First-principles data

## Ga3AsN2(110) slab [Cmc2_1, orthorhombic], slab thickness = 10.3 Å
DFT-LDA results
E_vac − E_CBM: 4.37 eV

## HfZrO4 [I41/a], (110) surface, 3.6 Å film
TPSS results
E_vac − E_CBM: 2.25 eV

## CuCl [P42/ncm], sheet, 4 layers
DFT-LDA results
E_vac − E_CBM: 3.97 eV

## BiSbTe3 [R3m, rhombohedral], freestanding sheet, 3-layer
PBEsol+D3 results
remark: doubtful
E_vac − E_CBM: 4.54 eV